Computed values

Task: estimate the r2SCAN result for Mg2TaPt3Sb3 in Cc, #9.
Answer: bulk modulus 122 GPa